crystal; symmetry; system; theory; result
Ga5Al2As5Sb2; P1; neutral Al-on-As antisite (site 3 of 5), 28-atom cell; AM05; "calculated widest DOS gap near the Fermi level EF 0.223 eV; calculated HOMO-LUMO energy gap ΔEHL 0.000 eV"
Rb2PdBrCl2I; Amm2; -; LAK; conduction-band effective mass 0.63 m0
TiPt2; -; (010) film, about 8 Å thick; v2-sregTM; average DOS within approximately ±0.2 eV of the Fermi level 1.089 states/eV per atom
B4P2AsSb; Cm; (010) surface, 8.4 Å film; BEEF-vdW; calculated smallest direct gap 0.643 eV